DFT results

With RPBE, we obtain for PtCo3SiS2 in R-3m a density of states within about 0.2 eV of the Fermi energy of 0.697 states/eV per atom, a spin polarization P close to the Fermi level of -4.68 % and a largest atomic spin magnetic moment of 0.763 μ_B.
With rev-vdW-DF2, we obtain for GeBi₂Sb₂Te₇ in P3m1 an atomic volume of 32.5 Å³/atom.
With GGA-PBEsol, we obtain for a sheet of In2SeS (remark: doubtful) a conduction band minimum below the vacuum level of 4.52 eV.
With revPBE+D3(BJ), we obtain for the indium gallium aluminum phosphide InGaAl₃P₅ in Imm2 (remark: doubtful: it includes the strain energy of another functional's geometry) a formation energy of -0.43 eV per atom.